Simulation summary

Compound  Case  Theory  Remark  d_min(O–Zr) [Å]  Distance from O to its farthest bonded Zr neighbor [Å]  O(surface)-Zn(adsorbate) bond distance [Å]
(1̄11) face of monoclinic-phase ZrO₂ hydroxylated to 2.3 terminal and 2.3 bridging OH nm⁻² with 2.3 coadsorbed H₂O nm⁻²  surface O atom (bonded to 3 Zr, and to Zn of the adsorbate; 1.9 Å below the adsorbate-free surface's top heavy atom) beside the adsorbed product of the step O-H* + ZnEt2 → O-ZnEt* + C2H6, surface coverage 0.75 nm⁻²  r²SCAN+rVV10  the product may have lower forms  2.10  2.30  2.26